First-principles data

1. ordered ScGa0.5Al2.5 (space group No. 107): r²SCAN bulk modulus 89 GPa
2. NaGeTaO5 (space group No. 15): r2SCAN+rVV10 bulk modulus 94 GPa
3. Ga3ZnCdAs3S2 (space group No. 36): r²SCAN bulk modulus 70 GPa
4. CaLaO4F (space group No. 62): r²SCAN bulk modulus 91 GPa
5. In2PdZnTe4 (space group No. 121): r²SCAN bulk modulus 47 GPa
6. K2C8(BH4) (space group No. 160): PBEsol bulk modulus 68 GPa
7. GaBiGe2Te6 (space group No. 146): r2SCAN+rVV10 bulk modulus 27 GPa
8. RhCo3Mg6Cu13Sb3O26 (space group No. 146): r2SCAN+U bulk modulus 145 GPa
9. SnLa3 (space group No. 221): r2SCAN+rVV10 bulk modulus 44 GPa
10. Ba3Pd2Cu2 (space group R-3m): r2SCAN+rVV10 bulk modulus 26 GPa
11. ordered W0.5Mo0.5O2 (space group No. 113): r2SCAN+U bulk modulus 232 GPa
12. ordered CuIn1.5Ga0.5 (space group No. 115): PBEsol bulk modulus 74 GPa
13. V2MoRe (space group Fm-3m): r²SCAN bulk modulus 273 GPa
14. tungsten dioxide (space group No. 194): r2SCAN+rVV10 bulk modulus 119 GPa
15. BiNd2O2 (space group No. 64): r2SCAN+rVV10 bulk modulus 63 GPa
16. Cr2TiO5 (space group C2/c): r2SCAN+U bulk modulus 204 GPa